DFT results

At the B3LYP level, tetragonal PbSe2Sn (P4/mmm) (remark: doubtful: it includes the strain energy of another functional's geometry) shows a ΔH_mix relative to PbSe (Fm-3m) and SnSe (Fm-3m) of 9.313 meV per atom.